Computed values

The etch step HCl(g) → Cl (on 1 Hf) + H (on 1 O), with the surface's Hf-F and Hf-F formed, and O-Hf and Hf-F parted (HCl splitting its H-Cl bond, starting over Hf and O) on fluorinated m-HfO$_2$($\bar{1}$11) with 18.3 F/nm² (in-plane supercell area: 1.31 nm2) was studied in rev-vdW-DF2//r²SCAN+rVV10 (remark: not checked against measurements; a higher saddle may lie on the way; the saddle covers only a later part of the step; the saddle covers only part of the step; the surface is metastable, as it has a lower form), where its backward reaction barrier equals 0.01 eV.

The etch step (*Si)SiF3 + HF(g) + HF(g) → *SiH + HF(g) + SiF4(g) (HF breaking the last Si-Si back bond, with a second HF as the proton's relay; once the site has reacted with 2 HF) on Si(100)-(2×1), with one H on each dimer atom (1.18 nm² cell) was studied in RPBE//r²SCAN+rVV10 (remark: r2SCAN+rVV10 missed its lab check on barriers; the relay never takes the proton), where its E$_a$,rev (from the adsorbed products) equals 3.32 eV.

The reaction O-Mg(C5H5)* + O3 → O-Mg(C5H5O3)* (oxidant's insertion; following O-H* + MgCp2 → O-Mg(C5H5)* + CpH; the grafted Mg is bonded to one O and one OH of the surface) on α-cristobalite SiO$_2$(101) surface with a single-silanol density of 4.9 nm⁻² (1.63 nm² simulation cell) was studied in rev-vdW-DF2//r²SCAN+rVV10 (remark: not checked against measurements; a barrierless path may exist; a higher saddle may lie on the way; a spin crossing wasn't calculated; its electronic state is in doubt; one determinant describes ozone poorly; other bonds change too; the saddle covers only part of the step; the saddle may be that of another motion), where its backward barrier, largest climb from a minimum to a saddle equals 0.89 eV and its ΔE‡_overall, largest rise from any state to a subsequent one equals 0.00 eV.

The reaction OH* + H* → H2O(g) (recombinative desorption) at an adatom and the nearest rest atom (N-H and Ga-OH) on otherwise H-covered GaN(0001)-(2×2) N-adatom surface (1.05 nm² simulation cell) was studied in ωB97M-V//r²SCAN+rVV10 (remark: r2SCAN+rVV10 missed its lab check on barriers; other bonds change too; the saddle may be that of another motion), where its activation energy of the reverse reaction starting from the adsorbed products equals 2.72 eV and its ΔE‡_overall, largest rise from any state to a subsequent one, desorption step included equals 3.70 eV.

Within ωB97M-V//r²SCAN+rVV10, the ligand transfer F* + BBr3 → Br* + BFBr2, which hands Br to a top Sc atom (originally bonded to 5 F) on ScF3(100) at its fivefold site (1.62 nm² cell) (remark: r2SCAN+rVV10 missed its lab check on barriers; a higher saddle may lie on the way; a lower path may exist; the saddle covers only a later part of the step; the saddle covers only part of the step) is found to have an E$_a$,rev (from the adsorbed products) of 1.01 eV.